First-principles data

HSE06 predicts that antimony at the gold position in Pd2AuSe3 (P-3m1) (1 in 6) has a substitution energy of -0.89 eV.
LDA gives P substituting for C in Cs2MnFeC6N6 (I4/mmm) (1 in 12) (remark: doubtful: it includes the strain energy of another functional's geometry) a substitution energy of 0.41 eV.